O-terminated TiN(111) (1 ML of O on the sites of the next N layer, with H on one third of the O atoms), surface Ti atom (bonded to 2 O and 3 N, and to N of the adsorbate; 1.1 Å below the adsorbate-free surface's top heavy atom; one of 2 alike) beside intact adsorbed NO, adsorbed at a surface density of 1.08 × 10¹⁴ per cm² by r2SCAN ΔSCF on r2SCAN+rVV10 geometries (remark: its lab check passed, but had no case like this; an idealized termination; its calibration, in a metal, may not carry over; a bond of the surface opens) => Ti 2p3/2 binding energy (referenced to the Fermi level, calibrated to one measured line) 455.12 eV
bare C54-TiSi2(001), surface Ti atom (bonded to H and 7 Si, and to C and Al of the adsorbate; 0.1 Å above the adsorbate-free surface's top heavy atom) beside intact adsorbed AlMe2Cl, coverage 0.64 per nm² by PBEsol ΔSCF on r2SCAN+rVV10 geometries (remark: its lab check passed, but had no case like this; the thin slab distorts; the surface is metastable, as it has a lower form; its calibration, in a metal, may not carry over; at best metastable, as a reacted form is lower) => Ti 2p3/2 binding energy (referenced to the Fermi level, calibrated to one measured line) 454.02 eV